Calculated properties

- VPtSe2Te2 [#8], two-dimensional (2D) nanosheet, thickness 1 layer: PBE+D3(BJ) density of states within about 0.2 eV of the Fermi energy 0.479 states/eV per atom, spin polarization ratio near the Fermi energy 54.08 %, highest spin magnetic moment among all atomic sites 0.952 μ_B
- PdNiSi2 [#31], (100) surface, t_film = 10.2 Å: DFT (PBEsol) density of states within about 0.2 eV of the Fermi energy 0.380 states/eV per atom
- PaSO [#216], (110) surface, t_film = 6.3 Å: DFT (PBEsol) density of states within about 0.2 eV of the Fermi energy 2.524 states/eV per atom
- ordered GaTe0.5Se0.5 [#166], (11-20) surface, t_film = 5.9 Å: DFT (PBEsol) (remark: doubtful) density of states within about 0.2 eV of the Fermi energy 0.493 states/eV per atom
- FeMoSi2 [P21], (100) surface, 13.9 Å film: DFT (PBE) density of states within about 0.2 eV of the Fermi energy 0.785 states/eV per atom, spin polarization ratio near the Fermi energy -1.84 %, highest spin magnetic moment among all atomic sites 1.705 μ_B
- RuCo2 [#164], (0001) surface, t_film = 12.5 Å: DFT-LDA density of states within about 0.2 eV of the Fermi energy 1.691 states/eV per atom, spin polarization ratio near the Fermi energy -23.67 %, highest spin magnetic moment among all atomic sites 1.447 μ_B
- MoPt2-type VPt2, (010) surface, t_film = 7.6 Å: DFT-LDA density of states within about 0.2 eV of the Fermi energy 1.153 states/eV per atom
- TiRe [#65], (010) surface, t_film = 18.2 Å: DFT (PBEsol) density of states within about 0.2 eV of the Fermi energy 1.148 states/eV per atom